Calculated properties

Formula; Space group; Method; Result
YAg3; Pmmn; DFT-r2SCAN; "shear modulus 25.5 GPa; Young modulus 69.5 GPa; Poisson ratio (ν) 0.36; volumetric mass density 8.53 g/cm³; bulk modulus B 84.7 GPa; universal elastic anisotropy index 0.32"
Pd4BBi; C2/c; DFT-r2SCAN; "imaginary dielectric function ε_2 (interband only) at 0.5 eV 89; imaginary dielectric function ε_2 (interband only) at 0.75 eV 58; imaginary dielectric function ε_2 (interband only) at 1 eV 50; imaginary dielectric function ε_2 (interband only) at 1.25 eV 32; imaginary dielectric function ε_2 (interband only) at 1.5 eV 21; imaginary dielectric function ε_2 (interband only) at 2 eV 17"